With LAK on r²SCAN geometries, we obtain for an O atom (bonded to 1 In, 1 Ga and 1 Zn; 3.56 Å from the defect) at interstitial H (charge +1; as a hydroxyl; nearest metals Zn at 2.5 Å, Zn at 2.5 Å, In at 2.6 Å, In at 2.8 Å and In at 3.1 Å) in non-crystalline InGaZnO4 (remark: such values missed their lab check; a learned potential made the glass; includes a lasting rearrangement of the glass) a quadrupole coupling C_Q of ¹⁷O of 4.69 MHz.